DFT results

- KYMg2S4 (P-3m1, No. 164): r2SCAN meta-GGA density 2.59 g/cm³, energy above competing phases 49 meV/atom, cohesive energy 4.41 eV/atom
- MoO2 (I4/m, No. 87): r²SCAN+U density 5.03 g/cm³, energy above competing phases 256 meV/atom [lab value: MoO2 (tugarinovite, P21/c): density 6.46 g/cm³]
- Ta6CoSb (Pm-3, No. 200): r2SCAN meta-GGA density 15.07 g/cm³, energy above competing phases 148 meV/atom, cohesive energy 6.89 eV/atom, states at Fermi level 1.02 per eV per atom
- Mg2Zn5Al2O14H14Br4Cl2F4 (P1, No. 1): r²SCAN+rVV10 density 3.25 g/cm³, energy above competing phases 31 meV/atom, cohesive energy 3.92 eV/atom